First-principles data

A Br atom (bonded to Hf, and to 3 Co of the surface; one of 2 alike) of intact adsorbed HfBr4 on bare Co(0001) surface (at a coverage of 1.19/nm²) was studied in PBEsol ΔSCF on r²SCAN+rVV10 geometries (remark: its lab check passed, but had no case like this), where its core-level Br 3d5/2 binding energy (from the Fermi level, calibrated to one measured line) equals 69.41 eV.